Simulation summary

CdZnSSe (#160) was studied in PET-OMat-S (machine-learned potential), where its enthalpy of formation equals -0.67 eV per atom.
the Co-Rh-Ni-Al compound Co2RhNi2Al5 (#38) (biaxial ε∥ = +0.5%, (010) plane) was studied in r²SCAN, where its unit-cell edge length a equals 2.860 angstrom, its unit-cell parameter b equals 4.073 angstrom, its cell length c equals 20.55 angstrom, its mass density equals 6.561 g cm⁻³, its average nearest-neighbor distance equals 2.470 angstrom and its smallest first-neighbour distance of rhodium equals 2.489 angstrom.
Lu4GeAsSe2 (#10) was studied in PET-OMat-S (machine-learned potential), where its bulk modulus K equals 76 GPa.
aluminum gallium niobium oxide (AlGaNb2O8) (#8) was studied in r²SCAN (remark: doubtful), where its electron effective mass m* equals 1.47 mₑ.